CaPt2AuB (space group I4mm)
functional: r2SCAN meta-GGA
unscreened plasma frequency ωp from the r²SCAN functional: 2.43 eV
r2SCAN square-wire resistivity ρ (w = 8 nm, T = 300 K): 59.5 μΩ·cm
r2SCAN electron-phonon resistivity at 77 K in the Ziman approximation: 4.69 μΩ·cm
electron mean free time in the Drude model at room temperature: 31.7 fs
r2SCAN relative temperature coefficient of the electron-phonon resistivity, d(ln ρ)/dT, at room temperature: 0.384 % per K
resistivity anisotropy ρ_max/ρ_min (r2SCAN): 1.05

ordered AgInTe1.5S0.5 (space group #5)
functional: HSE06 hybrid DFT
calculated energy gap: 1.06 eV

CaTiO3 (space group R3c)
functional: a fit to the RPA's screening (on r²SCAN's bands)
inverse screening length: 1.45 Å⁻¹

TiTa4N6 (space group #182)
functional: r2SCAN meta-GGA
shear modulus: 204 GPa
Young's modulus: 498 GPa

VIrSn (space group #216), temperature: 300, grain: 50
functional: Boltzmann equation in PET-MAD, on a structure that the potential relaxed and DFT didn't
mean phonon thermal conductivity κph at room temperature and 50 nm grain size from the Boltzmann transport equation with a machine-learned interatomic potential: 4.90 W/(m K)

LiGaGe2N4 (space group #121)
functional: HSE06 hybrid DFT
ΔHf: -0.39 eV atom⁻¹

AlW3O8 (space group #2)
functional: derived from Berry phases for the Born charges (r²SCAN+U)
max. principal BEC of W: 7.77 e

NiPt3O4 (space group #65)
functional: r²SCAN+U
remark: the magnetic order is undecided
maximum local moment m_max: 1.47 μB
magnetization: 0.18 T
absolute DOS spin polarization at EF: 41 %
energy advantage of parallel spin alignment over the best alternative arrangement: 3 meV per magnetic atom